DFT results

- amorphous InGaZnO4 of low density (4.75 g/cm³), O atom (bonded to 1 In and 2 Zn; 1.58 Å from the defect) at interstitial H (charge -1; as a hydroxyl; nearest metals Ga at 2.4 Å, Zn at 2.5 Å, In at 2.5 Å, Zn at 3.0 Å and In at 3.0 Å): LAK on r²SCAN geometries (remark: such values missed their lab check; a learned potential made the glass; it may ionize in a larger cell; metals trap two of the electrons, and in HSE06 such forms are almost never as stable as charge +1) nuclear quadrupole coupling constant C_Q of ¹⁷O 3.33 MHz